Calculated properties

At the rev-vdW-DF2 level, the reaction Si(CH3)3(N(C(CH3)(NCH3))(CH3))* → Me-amd* + Si(CH3)3* on Co(0001) (Me-amd: N,N'-dimethylacetamidinate) shows a N-Si distance in the transition state (breaking bond) of 2.20 Å, a magnitude of the transition state's imaginary frequency (rigid slab) of 191 cm-1, a net Bader charge on the adsorbate in the transition state of -0.48 e and a zero-point correction to the forward barrier of -0.05 eV.